Computed values

According to GGA-PBEsol, Ir2NiCuAl6 in Amm2 has a DOS near EF (about ±0.2 eV) of 0.337 states/eV per atom.